First-principles data

Compound & Space group & System & Theory & Remark & Result \\
\hline
anatase titanium dioxide & I4$_{1}$/amd, tetragonal & Ti vacancy, net spin 2 μB at charge 0 and 1 μB at charge -1, in a metastable form at charge 0 & hybrid DFT (HSE06) & one charge is never the lowest (negative U); one vibration describes it poorly; such values missed their lab check & effective phonon energy (charge 0, along the 0/-1 configuration coordinate) 17 meV; Huang Rhys factor (charge -1, from the geometry of charge 0) 77; effective phonon energy (charge -1, along the 0/-1 configuration coordinate) 25 meV \\
IGZO & P2/m, monoclinic & Al-vacancy pair (Al$_{Zn}$–V$_{In}$), with its cations ordered, on the In site with 6 O neighbours at a mean 2.19 Å, net spin 1 μB at charge +1 and 2 μB at charge 0, in a metastable form at charge +1 & hybrid DFT (HSE06) & the same atoms are lower as another defect; may be a broken-symmetry spin state; one charge is never the lowest (negative U); the spin is unsure; such values missed their lab check & effective phonon energy (charge +1, along the +1/0 configuration coordinate) 26 meV; relaxation energy (charge 0, from the geometry of charge +1) 1.21 eV; Huang Rhys factor (charge 0, from the geometry of charge +1) 34; effective phonon energy (charge 0, along the +1/0 configuration coordinate) 31 meV \\
calcium fluoride & Fm$\bar{3}$m, cubic & Ca vacancy, net spin 1 μB at charge +1 and 0 μB at charge 0 & HISS & one vibration describes it poorly; such values missed their lab check & effective phonon energy (charge +1, along the +1/0 configuration coordinate) 43 meV; Huang Rhys factor (charge 0, from the geometry of charge +1) 110; effective phonon energy (charge 0, along the +1/0 configuration coordinate) 33 meV; emission width at 0 K (electron capture at charge +1) 0.99 eV \\
wurtzite GaN & P63mc & Sc on Ga's site next to interstitial F, net spin 0 μB at charge +1 and 1 μB at charge 0 & DD-r²SCAN & the same atoms are lower as another defect; one charge is never the lowest (negative U); one vibration describes it poorly; such values missed their lab check & effective phonon energy (charge +1, along the +1/0 configuration coordinate) 26 meV; effective phonon energy (charge 0, along the +1/0 configuration coordinate) 35 meV \\